DFT results

crystal; space group; system; theory; remark; midgap formation energy [eV]
BaNb2O6; Pbam, orthorhombic; oxygen vacancy defect, 4g site at (0.09, 0.35, 0), under growth conditions most favorable to the defect; r²SCAN with HSE06 band edges; further charges may be stable; -1.46